At the r2SCAN meta-GGA level, ZrTi2In5 in I4/mmm, no. 139 shows an atomic volume of 20.6 Å3/atom.

According to PBE0@PBE, the (110) surface plane of Li2SiO3 (lithium metasilicate) in Cmc2_1, no. 36 (thickness t = 14.0 Å) has a calculated Eg of 6.58 eV.

According to PET-OMat-S (machine-learned potential), the (11-20) surface plane of Ni2AgAl3 in P3m1, no. 156 (thickness t = 5.6 Å) has an E_surf of 1.24 J/m².

At the OFR2 level, LaCoN3 in C2/m, no. 12 shows a calculated Eg^dir of 0.529 eV.

At the HSE06 hybrid DFT level, Sr4MnRe3Si4 in I-42m, no. 121 (remark: not the ground state) shows a N(E) within ~0.4 eV of EF of 0.388 states/eV per atom, a DOS spin polarization near EF of 16.16 % and a largest local spin magnetic moment μ_spin of 4.054 μ_B.

According to r2SCAN meta-GGA, the point defect Si_Ge^0 in Sn2GeSi9 in Pmm2, no. 25 (48-atom supercell, elemental reference states) has a defect formation enthalpy ΔHf of 0.00 eV.

At the MACE-MPA-0 (machine-learned potential) level, BaSn2O3 in C2/c, no. 15 (remark: without LO-TO splitting) shows a top zone-centre optical mode of 560 cm^-1.

According to r2SCAN meta-GGA, the point defect P_O in ScOF (scandium oxyfluoride) in Pnma, no. 62 (site fraction 1/16) has a substitutional energy of 8.96 eV.

According to r2SCAN+D3(BJ), Cl substituting for S (site 1 of 8) in HfZr2SnS8 in P3m1 (1 in 24) (remark: doubtful) has a substitutional energy of 0.00 eV.

At the DFT (PBEsol) level, CuIr3In8 in Pm-3m, no. 221 shows an atomic volume of 20.9 Å3/atom.

According to DFT (PBEsol), the point defect Ta_Hf^0 (next to 4 C and 2 N) in Hf2Ta2C3N in Pmmm, no. 47 (32-atom supercell, elemental reference states) has a defect formation enthalpy ΔHf of 1.14 eV.

According to HISS+SOC, a sheet of MoVTe4 in Cm (3 layers) has a N(E) within ~0.2 eV of EF of 0.317 states/eV per atom.

According to r2SCAN+rVV10+SOC, WC-type molybdenum mononitride has a N(E) within ~0.4 eV of EF of 0.544 states/eV per atom.

According to PBEsol+DMFT, a neutral Ga vacancy in Fe4GaGe3 in R3 (32-atom cell) has a largest long-lived d-shell local moment in the paramagnetic state of 1.146 μ_B and a highest instantaneous on-site magnetic moment of the d electrons of 2.005 μ_B.

At the r2SCAN+SOC level, the point defect v_Ta^0 (site 1 of 3) in a sheet of Ta3WSe8 (periodic cell with 36 atoms) shows a N(E) within ~0.4 eV of EF of 0.446 states/eV per atom.

According to DFT-LDA, HgCoC4N4Se4 in I-4, no. 82 has a largest local spin magnetic moment μ_spin of 2.469 μ_B.

At the DFT (PBEsol) level, La2Fe2CSi2 in C2/m, no. 12 shows a bulk modulus B0 of 100 GPa.

At the MS-PBEl level, the point defect Lu_Sr in scheelite strontium tungstate (25% Lu doping) shows a net spin magnetisation per cell of 1 μ_B.

According to DFT-LDA, the (111) surface plane of Y6Al2O in Fm-3m, no. 225 (thickness t = 21.8 Å) has a work function of 3.81 eV.

At the optB86b-vdW level, C substituting for N in NaBa4B3N6 in Im-3m (1 in 12) shows a net spin magnetisation per cell of 1 μ_B and a largest local spin magnetic moment μ_spin of 0.272 μ_B.

At the r2SCAN-L level, the point defect Br_O (site 2 of 3) in n = 2 Ruddlesden–Popper Sr3Ti2O7 (site fraction 1/14) (remark: doubtful: it includes the strain energy of another functional's geometry) shows a substitutional energy of 3.49 eV.

According to r2SCAN meta-GGA, Sc5InSb2Te4 in P1, no. 1 has a heat of formation of -1.10 eV/atom.

According to HSE06 hybrid DFT, the point defect v_O^0 (4-fold site) in FeBiO4 in Cmmm, no. 65 (periodic cell with 24 atoms) (remark: doubtful: a label or description may not fit the structure that was computed) has a net spin magnetisation per cell of 20 μ_B.

At the DFT (PBEsol) level, the (110) surface plane of ZrInSn2 in P4/mmm, no. 123 (thickness t = 10.9 Å) shows a work function of 4.16 eV.